DFT results

| Crystal | System | Method | Remark | Total spin magnetic moment (q = +1) [μ_B] | Shortest interatomic distance from the S atom to a bonded neighbour, O, charge state +1 [Å] | IAO partial charge on S (charge state +1) [e] |
|---|---|---|---|---|---|---|
| Si dangling bond (backed by two N and one O) with added S near the interface of SiO2 on Si3N4 | 0.7 Å into the amorphous Si3N4 from interface 2 | HSE06 | one site in one model; the passivant also bonds to other atoms | 0.00 | 1.844 | 0.11 |